formula  symmetry  method  theoretical smallest valence-to-conduction band gap at the same k-point [eV]
ordered Cs2Rb0.5K0.5As  No. 187  HSE  0.707